{"formula": "clean β-Si₃N₄(101̄0) surface", "case": "N atom (bonded to 2 C and Hf, and to Si of the surface; one of 2 alike) of intact adsorbed Hf(NMe2)4, θ = 0.76 nm⁻²", "xc": "HSE06 ΔSCF on r2SCAN+rVV10 geometries", "remark": "its lab check passed, but had no case like this; at best metastable, as a reacted form is lower; a bond of the surface opens", "N 1s BE (vs. E_vac of the adsorbate-free surface, one-point calibration to experiment) [eV]": 406.15, "ΔE_B(N 1s) relative to the substrate line [eV]": 2.57}